1. Re2WMoTe8 (Pm): rev-vdW-DF2 density of states within about 0.4 eV of the Fermi level 0.407 states/eV per atom
2. WMo<sub>3</sub>C<sub>4</sub> (P6<sub>3</sub>/mmc, no. 194), (0001) plane strained biaxially by -1.2%: LDA density of states within about 0.4 eV of the Fermi level 0.312 states/eV per atom, energy relative to the unstrained cell 6.686 meV/atom, mean in-plane stress, positive in tension -9.272 GPa
3. Zr<sub>5</sub>TiN<sub>6</sub> (Pmmm, no. 47), (001) plane strained biaxially by -3%: AM05 density of states within about 0.4 eV of the Fermi level 0.331 states/eV per atom
4. CaMnSO<sub>2</sub> (P4/mmm, no. 123), at 2 GPa: revTPSS density of states within about 0.4 eV of the Fermi level 0.240 states/eV per atom, largest spin moment on one atom 2.389 μB
5. RuCoNiAl<sub>6</sub> (P-3m1, no. 164), (0001) plane strained biaxially by +1%: PBEsol density of states within about 0.4 eV of the Fermi level 0.518 states/eV per atom, energy relative to the unstrained cell 1.687 meV/atom, mean in-plane stress, positive in tension 1.759 GPa
6. In (Cmme, no. 67), at 1 GPa: MS2 density of states within about 0.4 eV of the Fermi level 0.458 states/eV per atom
7. ZnNi2O4 (I41/a): PBEsol density of states within about 0.4 eV of the Fermi level 0.534 states/eV per atom, spin polarisation near the Fermi level 81.00 %, largest spin moment on one atom 0.747 μB
8. HfZr<sub>4</sub>Ti<sub>3</sub>Si<sub>8</sub> (Pm, no. 6): LDA density of states within about 0.4 eV of the Fermi level 0.370 states/eV per atom
9. Re<sub>4</sub>S<sub>2</sub>SeTe<sub>5</sub> (Pm, no. 6): rev-vdW-DF2 density of states within about 0.4 eV of the Fermi level 0.310 states/eV per atom
10. In3Na5O4 (C2/m): TPSS density of states within about 0.4 eV of the Fermi level 0.225 states/eV per atom
11. Sn4SSe7 (P3m1), on the lattice of Mo4SSe7: optB88-vdW (remark: doubtful) density of states within about 0.4 eV of the Fermi level 0.653 states/eV per atom
12. Hf<sub>3</sub>NbO<sub>8</sub> (Cmmm, no. 65): r2SCAN density of states within about 0.4 eV of the Fermi level 0.410 states/eV per atom
13. CoNiSi<sub>4</sub> (C2/m, no. 12), +3% [001] uniaxial strain: r2SCAN density of states within about 0.4 eV of the Fermi level 0.179 states/eV per atom
14. W<sub>5</sub>Ge<sub>3</sub> (P6<sub>3</sub>/mcm, no. 193), (10-10) plane strained biaxially by -1%: PBEsol density of states within about 0.4 eV of the Fermi level 0.684 states/eV per atom, energy relative to the unstrained cell 3.755 meV/atom, mean in-plane stress, positive in tension -4.019 GPa
15. MnRu (Amm2), on the lattice of MnNi: LDA density of states within about 0.4 eV of the Fermi level 0.865 states/eV per atom
16. Ru<sub>11</sub>Ir (Pmm2, no. 25): RPBE density of states within about 0.4 eV of the Fermi level 0.869 states/eV per atom